Calculated properties

ωB97M(2)//PBE0-D3(BJ) run on the gas-phase reaction Ca(OEt)2 → Ca(OEt) + OEt (remark: not checked against measurements) finished: bond dissociation enthalpy (BDE) at 298 K = 390.3 kJ mol⁻¹